Computed values

We ran r2SCAN+rVV10 on a shorted capacitor of polar (Pca21) ZrO2 (001) between Ti-ended TiN(111) electrodes (8 cation planes thick, rock-salt TiN strained to fit the film, abrupt single-domain model, polarization counted from cubic fluorite, with 1/2 F added for each outermost cation at its top interface, polarized toward the top interface) (remark: not checked against measurements; includes any change in the interface's reconstruction) and found that its energy change from the stoichiometric interface (relative to F2 at 0 K, uncorrected) is -5.07 eV per F added.
We ran RPBE on r2SCAN+rVV10 geometries on an orthorhombic (Pca2_1) ZrO2(001) ferroelectric capacitor with W(110) electrodes at zero bias (8 cation planes thick, bcc W strained to fit the film, abrupt single-domain model, polarization counted from cubic fluorite, with 1/2 F added for each outermost cation at its top interface, polarized toward the top interface) (remark: not checked against measurements; includes any change in the interface's reconstruction) and found that its energy change from the stoichiometric interface (relative to F2 at 0 K, uncorrected) is -3.41 eV per F added.